First-principles data

At the HSE06 level, C10H10Br4 in No. 14 shows a computed least direct gap of 3.92 eV and a computed band gap with spin-orbit coupling of 3.78 eV.
According to HSE06, Fr3UF7 in No. 8 has a computed least direct gap of 3.65 eV.
According to HSE06, Sr2AgF6 in No. 2 has a computed least direct gap of 3.25 eV.
At the HSE06 level, RbCrP2O5S2 in No. 5 shows a computed least direct gap of 3.94 eV.
According to HSE06, C5H9LiO2 in No. 14 has a computed least direct gap of 7.08 eV and a computed band gap with spin-orbit coupling of 7.08 eV.
At the HSE06 level, rhombohedral ScF3 in No. 167 shows a computed least direct gap of 8.88 eV and a computed band gap with spin-orbit coupling of 8.86 eV.
According to HSE06, SnSbSe in No. 166 has a computed least direct gap of 0.22 eV, a computed band gap with spin-orbit coupling of 0.10 eV and a computed least direct gap with spin-orbit coupling of 0.10 eV.
At the HSE06 level, C11H13N5O4 in No. 4 shows a computed least direct gap of 4.66 eV and a computed band gap with spin-orbit coupling of 4.55 eV.
At the r2SCAN+rVV10 level, Nb3SeI6Cl in No. 156 shows a computed least direct gap of 0.64 eV and a computed band gap with spin-orbit coupling of 0.58 eV.
At the r2SCAN level, ZrMo6S8 in No. 148 shows a computed least direct gap of 0.43 eV.
According to HSE06, Na3CeY2O6 in No. 12 has a computed least direct gap of 3.07 eV.
According to HSE06, Cu13TiSb3S16 in No. 218 has a computed least direct gap of 0.90 eV.